| formula | symmetry | system | functional | remark | result |
|---|---|---|---|---|---|
| Ru | P63/mmc | ordered alloy with Ca on 1 of 16 Ru sites, neutral Ru15Ca cell of symmetry P-6m2, in tension along [0001], other stresses relaxed | DFT (r2SCAN) | run without spin, though a magnetic state lies lower at the highest stress | distance between the Ru-Ru neighbours that the load stretches most (at 12.5% tensile strain) 3.093 Å; distance between the Ru-Ru neighbours that the load stretches most (at 15% tensile strain) 3.178 Å; distance between the Ru-Ru neighbours that the load stretches most (at 17.5% tensile strain) 3.258 Å; distance between the Ru-Ru neighbours that the load stretches most (at 20% tensile strain) 3.338 Å |
| RuSi | Pm3̄m, No. 221 | under uniaxial tension along [210], all other stress components relaxed | DFT (r2SCAN) | - | distance between the Ru-Ru neighbours that the load stretches most (at 0% tensile strain) 2.913 Å; distance between the Ru-Ru neighbours that the load stretches most (at 1% tensile strain) 2.927 Å; distance between the Ru-Ru neighbours that the load stretches most (at 2.5% tensile strain) 2.950 Å; distance between the Ru-Ru neighbours that the load stretches most (at 5% tensile strain) 2.992 Å |